Hf5Ti (space group P-62m) / r²SCAN / plasma energy ħω_p: 3.36 eV / RMS Fermi velocity: 3.67 ×10⁵ m/s / resistivity–mean free path product (ρλ): 16.9 ×10⁻¹⁶ Ω m² / minimum plasma frequency: 3.25 eV / ħω_p (max): 3.58 eV / ρ × λ (best axis): 13.4 ×10⁻¹⁶ Ω m²
tetragonal HfZrPt2Cu2In2 (space group #115) / r²SCAN / stiffness coefficient c11: 239 GPa / stiffness coefficient c12: 90.6 GPa / stiffness coefficient c13: 149 GPa / stiffness coefficient c33: 178 GPa / stiffness coefficient c44: 73.7 GPa / stiffness coefficient c66: 14.3 GPa
rhombohedral CoAl3O6 (space group #146) / r2SCAN+U shifted to the HSE06 gap / index of refraction at 589 nm for light polarized perpendicular to the c-axis: 1.97 / refractive index along the c axis at 589 nm: 1.96
triclinic C14H14CuN4O6 (space group #2) / r2SCAN+rVV10 / E_above_hull: 275 meV per atom / crystal binding energy relative to isolated atoms: 4.92 eV atom⁻¹ / crystal density: 1.74 g/cm3
tetragonal CaPd9Bi2 (space group #123) / r²SCAN / volume-specific absorption cross-section σ_abs/V of a small sphere in H₂O (400–700 nm): 14 μm²/μm³ / volume-specific absorption cross-section σ_abs/V of a small sphere in H₂O (700–1350 nm): 3.7 μm²/μm³
cubic CeV2Al20 (space group #227) / r²SCAN / volume-specific absorption cross-section σ_abs/V of a small sphere in H₂O (400–700 nm): 12 μm²/μm³ / volume-specific absorption cross-section σ_abs/V of a small sphere in H₂O (700–1350 nm): 2.5 μm²/μm³
trigonal FrAg3O2 (space group #164) / HSE / calculated band gap E_g: 2.5 eV
monoclinic Nb2PtSe2S4 (space group #12) / r2SCAN+rVV10 / atomic volume: 21 Å3/atom
GeNb2O6 (space group R3m) / r²SCAN / VB1–VB2 splitting: 0.25 eV
Ba2Ru2As2N (space group C2/m) / r²SCAN / ε_2^inter(0.5 eV): 38 / ε_2^inter(0.75 eV): 20 / ε_2^inter(1 eV): 21 / ε_2^inter(1.25 eV): 20 / ε_2^inter(1.5 eV): 16 / ε_2^inter(2 eV): 11
monoclinic Zr2Ti3Ge4 (space group #14) / r²SCAN / E_form: -0.9 eV atom⁻¹
RaPtH6 (space group R-3m) / r²SCAN / E_form: -0.5 eV atom⁻¹
monoclinic BaMgCoF6 (space group #15) / r2SCAN+U / electron density-of-states effective mass: 28 m₀ / CB effective density of states at 300 K: 3.8e+21 cm⁻³ / splitting between the lowest CB and the next like-spin CB: 0.00 eV / energy offset to the CBM of the other spin channel: 0.73 eV / m*_DOS,h: 19 m₀ / effective density of states at the valence band edge at 300 K: 2.1e+21 cm⁻³
orthorhombic ScPd3Au4 (space group #71) / r²SCAN / volume-specific absorption cross-section σ_abs/V of a small sphere in H₂O (400–700 nm): 14 μm²/μm³ / volume-specific absorption cross-section σ_abs/V of a small sphere in H₂O (700–1350 nm): 6.1 μm²/μm³
monoclinic Pr2CrO6 (space group #15) / r²SCAN / E_form: -3.0 eV atom⁻¹
monoclinic Na2AcPuTe4 (space group #10) / r2SCAN+rVV10 shifted to the HSE06 gap / long-wavelength index of refraction: 2.46 / electronic dielectric constant: 6.06 / n(589 nm): 2.73 / long-wavelength Δn: 0.176 / refractive-index anisotropy at 589 nm: 0.258 / direct optical absorption onset E_onset at 1 μm⁻¹: 2.05 eV